Within HSE, PdAl3 (space group No. 62) is found to have a near-Fermi-level density of states (DOS, window half-width ≈ 0.4 eV) of 0.222 states/eV per atom.